Simulation summary

| Formula | Case | Functional | Remark | Initial-state In 1s core-level shift (CLS) from the mean In binding energy in the defect-free film [eV] | Initial-state contribution to the In 1s binding energy shift, referenced to the same atom with no defect present [eV] |
|---|---|---|---|---|---|
| amorphous InGaZnO4 (cooled at 270 K/ps) | In atom (with a share of the trapped electrons; neighbours O at 2.26, 2.41, 2.52 and 2.54 Å; nearest metal In at 3.18 Å; 2.66 Å from the defect) at interstitial H (charge -1; as a hydroxyl; nearest metals Zn at 2.6 Å, In at 2.7 Å, In at 2.7 Å, In at 2.7 Å and In at 2.9 Å) | r²SCAN | not checked against measurements; a learned potential made the glass; it may ionize in a larger cell; metals trap two of the electrons, and in HSE06 such forms are almost never as stable as charge +1; without the cell's charged background, about 0.2 eV higher per unit of positive charge; with the core hole its sign may differ | -0.05 | -0.07 |